When Hf₆InBi in Pm-3 (lattice parameters set to Ti₆InBi values) is calculated with r²SCAN, the mean nearest-neighbour distance is 2.683 Å and the average nearest-neighbor distance at the 14-coordinate Hf site is 3.061 Å.
When Nb₅Ga₂C₃ in R-3m (lattice parameters set to V₅Ga₂C₃ values) is calculated with r²SCAN, the mean nearest-neighbour distance is 2.180 Å and the average Nb-site bond length (first coordination sphere) is 2.086 Å.
We ran HSE06+D3 on Ta₂Se₅ in Pmmn (ε_biax = -3% in the (001) plane, all other strains zero) and found that its mean nearest-neighbour distance is 2.367 Å, its shortest Ta–neighbor distance in the first coordination shell is 2.247 Å and its maximum distance from Ta to its first-shell neighbors is 2.609 Å.
We ran r²SCAN on HfRh₂P₂ in P-3m1 (lattice parameters set to HfCo₂P₂ values) and found that its mean nearest-neighbour distance is 2.276 Å and its average nearest-neighbor distance at the 4-coordinate Rh site is 2.247 Å.
When Eu₄Sb₂O in I4/mmm (ε_biax = +2.4% in the (001) plane, all other strains zero) is calculated with GGA-PBEsol, the mean nearest-neighbour distance is 2.753 Å, the shortest O–neighbor distance in the first coordination shell is 2.440 Å and the maximum distance from O to its first-shell neighbors is 2.440 Å.
We ran GGA-PBEsol on La₃In₃Se₂S₄ in P1 (lattice parameters set to Y₃In₃Se₂S₄ values) and found that its mean nearest-neighbour distance is 2.828 Å and its average nearest-neighbor distance at the 6-coordinate La site is 2.858 Å.
We ran r²SCAN on FeCo₂B in Pnma (ε_biax = +2.4% in the (010) plane, all other strains zero) and found that its mean nearest-neighbour distance is 2.086 Å, its shortest Fe–neighbor distance in the first coordination shell is 2.180 Å and its maximum distance from Fe to its first-shell neighbors is 2.197 Å.
We ran r²SCAN on TiGeO₄ in P-4m2 (lattice parameters set to HfGeO₄ values) and found that its mean nearest-neighbour distance is 1.886 Å and its average nearest-neighbor distance at the 4-coordinate Ti site is 1.887 Å.
We ran r²SCAN on BaCaTaNbO₆ in F-43m (lattice parameters set to BaSrTaNbO₆ values) and found that its mean nearest-neighbour distance is 2.192 Å and its average nearest-neighbor distance at the 12-coordinate Ca site is 2.877 Å.
When Zn2Sn2SiO8 in C2/m (on the lattice of Cd2Sn2SiO8) is calculated with r²SCAN, the mean nearest-neighbour distance is 1.902 Å and the average nearest-neighbor distance at the 6-coordinate Zn site is 2.404 Å.
We ran r²SCAN on cubic antiperovskite Ba₃SnO (ε_biax = +3% in the (001) plane, all other strains zero) and found that its mean nearest-neighbour distance is 3.004 Å, its shortest O–neighbor distance in the first coordination shell is 2.733 Å and its maximum distance from O to its first-shell neighbors is 2.815 Å.
When V₈Ge in I4/mmm (lattice parameters set to Mn₈Ge values) is calculated with r²SCAN, the mean nearest-neighbour distance is 2.419 Å and the average nearest-neighbor distance at the 12-coordinate V site is 2.490 Å.
When Ti₄FeAu₃ in P4/mmm (ε_biax = +1.5% in the (110) plane, all other strains zero) is calculated with r²SCAN, the mean nearest-neighbour distance is 2.754 Å, the shortest Fe–neighbor distance in the first coordination shell is 2.549 Å and the maximum distance from Fe to its first-shell neighbors is 2.574 Å.
We ran r²SCAN on güggenite (MgCu₂O₃) (+4.5% [001]/[010] shear strain) and found that its mean nearest-neighbour distance is 1.934 Å, its shortest Cu–neighbor distance in the first coordination shell is 1.897 Å and its maximum distance from Cu to its first-shell neighbors is 2.022 Å.
When CrPt₂ in Immm (lattice parameters set to NbPt₂ values) is calculated with r²SCAN, the mean nearest-neighbour distance is 2.780 Å and the average nearest-neighbor distance at the 12-coordinate Cr site is 2.812 Å.
When WPdNi₂Ge₂ in P4mm (+3.38% [110]/[001] shear strain) is calculated with r²SCAN, the mean nearest-neighbour distance is 2.415 Å, the shortest Ni–neighbor distance in the first coordination shell is 2.362 Å and the maximum distance from Ni to its first-shell neighbors is 2.888 Å.
We ran GGA-PBEsol on 21R-carborundum (-3% strain along the [1-100] axis, no transverse cell relaxation) and found that its mean nearest-neighbour distance is 1.855 Å, its shortest Si–neighbor distance in the first coordination shell is 1.854 Å and its maximum distance from Si to its first-shell neighbors is 1.885 Å.
When LaFCl2 in P63/mmc (+1.6% biaxial strain in the (0001) plane, other dimensions held) is calculated with HSE06+D3, the mean nearest-neighbour distance is 2.719 Å, the shortest Cl–neighbor distance in the first coordination shell is 3.000 Å and the maximum distance from Cl to its first-shell neighbors is 3.000 Å.
When Co5Ni3Pt2 in Amm2 (+4.5% shear strain between [010] and [001]) is calculated with r²SCAN, the mean nearest-neighbour distance is 2.459 Å, the shortest Ni–neighbor distance in the first coordination shell is 2.358 Å and the maximum distance from Ni to its first-shell neighbors is 2.740 Å.
We ran r²SCAN on PtLi7 in Fm-3m (+2% biaxial strain in the (001) plane) (remark: doubtful) and found that its mean nearest-neighbour distance is 2.777 Å and its shortest Li–neighbor distance in the first coordination shell is 2.777 Å.
We ran GGA-PBEsol on CsRbSnI6 in I-4m2 and found that its mean nearest-neighbour distance is 3.134 Å.
When IrPd₂ in I4/mmm (lattice parameters set to CoPd₂ values) is calculated with r²SCAN, the mean nearest-neighbour distance is 2.672 Å and the average nearest-neighbor distance at the 12-coordinate Ir site is 2.684 Å.
When PbZnS₂O₈ in P-3 (lattice parameters set to BaZnS₂O₈ values) is calculated with GGA-PBEsol, the mean nearest-neighbour distance is 1.653 Å and the average nearest-neighbor distance at the 12-coordinate Pb site is 2.873 Å.
When PbTaNbV2O11 in R3m (+2% biaxial strain in the (0001) plane, other dimensions held) is calculated with r²SCAN, the mean nearest-neighbour distance is 1.811 Å, the shortest Ta–neighbor distance in the first coordination shell is 1.961 Å and the maximum distance from Ta to its first-shell neighbors is 2.006 Å.